Task: estimate the DFT (r2SCAN) result for a neutral Cu interstitial in LaMnSbO6 [P312] (27-atom supercell).
Answer: theoretical largest energy gap near the Fermi level 0.731 eV and theoretical highest occupied to lowest unoccupied eigenvalue gap 0.000 eV

Task: estimate the DD-r²SCANH result for Pb substituting for Al in Na3AlF6 [P21/c] (1 in 4) (remark: doubtful).
Answer: theoretical largest energy gap near the Fermi level 4.953 eV

Q: What does r²SCAN+D3(BJ)-ATM give for a neutral Te-on-I antisite in InTeI [C2/m] (36-atom cell)?
A: The theoretical largest energy gap near the Fermi level is 0.548 eV and the theoretical highest occupied to lowest unoccupied eigenvalue gap is 0.548 eV.

Task: estimate the hybrid DFT (HSE06) result for CsRbHOCl [Cm].
Answer: theoretical largest energy gap near the Fermi level 4.679 eV and theoretical highest occupied to lowest unoccupied eigenvalue gap 4.679 eV